Computed values

[DFT-PBEsol] BaSrTiHfO₆ (I4̄, no. 82), (100) surface plane, 8.5 Å thin film: ionization energy = 6.02 eV
[MACE-MPA-0 (machine-learned potential)] CoNi₃Si₈ (Pm3̄m, no. 221), Ga on the Si site (Ga_Si), 1 out of 16: substitution energy = 0.04 eV
[PBE+D3(BJ)] InGaSe2 (P63mc), sheet, 2 layers: mean distance to the nearest neighbour = 2.571 Å, height between the outermost atoms = 13.33 Å, mean spacing of the layers = 8.210 Å
[DFT-PBE] Al₂SiO₅ (Cmcm, no. 63), (001) surface plane, 13.6 Å thin film: ionization energy = 7.87 eV
[HSE06@PBE] InGa₄P₅ (Imm2, no. 44), (100) surface plane, 4.0 Å thin film: calculated band gap = 2.60 eV
[DFT-r2SCAN] GeSSe (P3m1, no. 156), 2D sheet, 2-layer slab (remark: doubtful): electron affinity = 5.54 eV
[PBE+D3(BJ)] WMoS₄ (P6̄m2, no. 187), neutral S vacancy (V_S) (next to 3 Mo), 24-atom supercell, elemental reference states: defect formation energy = 3.33 eV
[rev-vdW-DF2] SnGeSe₂ (P2₁/m, no. 11): volume = 25.6 Å³/atom
[PET-OMat-S (machine-learned potential)] Ag₂CuSn (Pmn2₁, no. 31), (100) surface plane, 4.7 Å thin film: surface energy = 0.62 J/m2
[HSE06@PBE] Mg2ZnCl6 (C2/m), sheet, 1 layer: ionization energy = 9.13 eV
[DFT-PBE] C₂Si (P3m1, no. 156), (112̄0) surface plane, 8.8 Å thin film (remark: doubtful: the gap is so narrow that the bands may be crossed or inverted): calculated smallest direct gap = 0.202 eV
[DFT-PBEsol] Sc3AlN4 (R-3m), neutral Sc vacancy (site 1 of 2), 32-atom cell, from the pure elements (remark: doubtful): defect formation energy = 9.79 eV
[DFT-HSE06] HfTiO₄, slab cut parallel to the (100) plane, approximately 8 Å thick, with S on the outermost O sites: electron affinity = 3.91 eV
[DFT-r2SCAN] Al5B2P7 (Cm), In substituting for Al (site 1 of 3), 1 in 10: lattice constant a = 6.472 Å, lattice constant b = 25.77 Å, lattice constant c = 3.664 Å, mean distance from the doped site to its 4 nearest neighbours = 2.491 Å, change in volume per atom = 1.555 %
[DFT-r2SCAN] TiSn₃S₇Se, neutral Se-on-S antisite defect (Se_S) (site 3 of 5) in a sheet, periodic cell with 36 atoms: ionization energy = 6.75 eV
[HSE06+D3(BJ)] As, substitutional Se dopant (Se_As) in a sheet, in-plane ε_xx = ε_yy = +2%, 1/32 substitution: calculated gap between filled and empty levels = 0.148 eV, largest spin moment on one atom = 0.172 μB
[HSE06@PBE] Sr2SeS (P4/mmm), (110) surface, 12.4 Å film: electron affinity = 1.80 eV
[DFT-r2SCAN] WSiC₂ (R3m, no. 160), (112̄0) surface plane, 4.7 Å thin film: density of states within about 0.2 eV of the Fermi level = 0.434 states/eV per atom
[DFT-PBE] LaMnSi (P4/nmm, no. 129), (100) surface plane, 8.0 Å thin film: net moment = 0.62 μB/atom
[r2SCAN+rVV10] ZrSnS₄ (P2/m, no. 10), 2D sheet, 2-layer slab: ionization energy = 6.94 eV
[PET-OMat-S (machine-learned potential)] TiMo₂CrB₄ (Amm2, no. 38), neutral Mo vacancy (V_Mo), 24-atom supercell, elemental reference states: defect formation energy = 3.42 eV
[optB86b-vdW] ZrV2H4 (I41/a): volume = 8.3 Å³/atom
[DFT (LDA)] NbC (P6₃/mmc, no. 194), (101̄0) surface plane, 9.6 Å thin film: work function = 3.99 eV; vs expt.: NbC (Fm-3m): work function = 4.02 eV (298 K)
[PBE+D3(BJ)] VSnSe4 (P2/m): lattice constant a = 5.675 Å, lattice constant b = 3.564 Å, lattice constant c = 6.632 Å, density = 6.013 g/cm³, mean distance to the nearest neighbour = 2.541 Å, β of the conventional cell = 91.57 °
[rev-vdW-DF2] GaSb, slab cut parallel to the (100) plane, approximately 11 Å thick, with P on the outermost Sb sites: density of states within about 0.2 eV of the Fermi level = 0.483 states/eV per atom
[DFT-PBE] K₂PdF₄ (I4/mmm, no. 139): density of states within about 0.2 eV of the Fermi level = 0.224 states/eV per atom
[DFT-PBEsol] SrBiO2Cl (Cmcm), (100) surface, 11.4 Å film: electron affinity = 4.35 eV
[DFT-PBEsol] SiGe (Imm2), (100) surface, 5.9 Å film, hydrogen-capped: surface energy relative to the bulk and H2 molecules = 0.262 J/m²
[PBE0@PBE] MgCd₂ZnTe₄ (Cm, no. 8), (010) surface plane, 6.9 Å thin film: calculated band gap = 3.09 eV
[DFT (LDA)] Al₆PAs₄Sb (P3m1, no. 156), S on the As site (S_As) (site 3 of 4), 1 out of 16: calculated gap between filled and empty levels = 0.000 eV
[DFT-r2SCAN] CdP₂ (I4₁22, no. 98): bulk modulus = 53 GPa
[DFT-PBEsol] GeSiO₄ (C222₁, no. 20), neutral interstitial Li (Liᵢ), 24-atom supercell, elemental reference states: defect formation energy = -0.39 eV